Task: estimate the PET-OMat-S (machine-learned potential) result for AuPt5 (space group #123).
Answer: mean atomic volume 16.0 Å³ per atom

Task: estimate the WC result for SrRuCdH6 (space group R3m).
Answer: mean atomic volume 10.6 Å³ per atom